Simulation summary

crystal & symmetry & system & functional & remark & result \\
\hline
intermetallic HfGa & Pbcm, #57 & r2SCAN structure, axes c < b < a & hybrid DFT (HSE06) & - & product of bulk resistivity and electron mean free path for current along a, with constant mean free path 121 ×10⁻¹⁶ Ω m²; ρ₀λ product along b (constant mean free path approximation) 28.8 ×10⁻¹⁶ Ω m²; product of bulk resistivity and electron mean free path for current along c, with constant mean free path 18.4 ×10⁻¹⁶ Ω m²; ρλ (constant λ, from direction-averaged σ) 30.9 ×10⁻¹⁶ Ω m² \\
combined attack of HF and H$_3$O⁺ on a SiF$_3$-OSi(OSiH$_3$)$_3$ cluster representing SiO$_2$ with Si–O bond rupture in aqueous medium & - & 3 further explicit waters, etchant at 1 mol/L, its parts already together, associative path & r2SCAN-D4/SMD//B3LYP-D4 & this method missed its lab check & G$_{rel}$ of the reactant complex (RC) at 25 °C, with the infinitely separated reactants set to zero 33.0 kJ/mol; ΔG at 25 °C from the separated reactants to the first transition state (Si–F bond formation with hydrogen transfer) 43.4 kJ/mol; ΔG for forming the first intermediate, an adduct, from the separate reactants at 25 °C 28.9 kJ/mol; ΔG(separated reactants → transition state 2) for forming the Si–O bond at 25 °C 41.7 kJ/mol; relative Gibbs energy of the adduct INT2 (25 °C, separated reactants as zero) 34.5 kJ/mol; G$_{rel}$ of the 3rd intermediate (adduct, T = 25 °C, zero at isolated reactants) 26.7 kJ/mol \\
gaseous VOBr & - & name: bromooxovanadium & ωB97M-V//ωB97X-D3(BJ) & - & energy of the relaxed cation relative to the cation at the neutral geometry -0.60 eV; energy change on structural relaxation of the anion after vertical electron attachment -0.14 eV \\
MoI(ad) + H(ad) → Mo(ad) + HI(ad) on Mo(111) & - & - & harmonic transition-state theory on r2SCAN+rVV10//rev-vdW-DF2 & the same calculation in rev-vdW-DF2 missed its lab check on barriers & log10 of the forward rate coefficient in s⁻¹ per surface site at 200 °C, for unit coverages of the reactants -15.5; log10 of the forward rate coefficient in s⁻¹ per surface site at 300 °C, for unit coverages of the reactants -10.5; log10 of the forward rate coefficient in s⁻¹ per surface site at 400 °C, for unit coverages of the reactants -7.0; log10 of the backward rate constant in site⁻¹ s⁻¹ at 300 °C and unit coverages 11.8 \\